First-principles data

Compound  System  Functional  Remark  Result
gas-phase dissociative ionization e⁻ + C5F10O → i-C3F7⁺ + CF3CO + 2 e⁻  parent molecule: perfluoro(3-methyl-2-butanone)  r2SCAN-D4//ωB97X-D3(BJ)  -  thermochemical threshold energy at 0 K 13.05 eV
wurtzite AlN with Zr on 6.25% of the cation sites and compensating vacancies on 2.08% of the cation sites  stress-free, one quasi-random Al44Zr3N48 cell, single domain  HSE06 hybrid DFT  not checked against measurements  piezoelectric constant e33 2.13 C/m²; piezoelectric constant e31 -0.61 C/m²; piezoelectric constant e15 -0.28 C/m²; piezoelectric constant e31,f of a clamped film -1.38 C/m²